wurtzite ZnO in P63mc, Mo on Zn's site, charge +3, spin 1/2, about Cs symmetry, nucleus: Zn with 4 O at 1.95 to 2.09 Å, 3.46 Å from the atom with the most spin, mean of 2 alike by HSE06 hybrid DFT => zinc-67 nuclear quadrupole coupling constant (NQCC) 18.7 MHz, electric field gradient asymmetry parameter 0.18, site spin magnetisation (Voronoi-cell integration) 0.005 electrons, s-orbital spin population in the atom's PAW sphere 0.002 electrons, PAW-sphere p spin population of the atom 0.002 electrons, d-orbital spin population in the atom's PAW sphere 0.001 electrons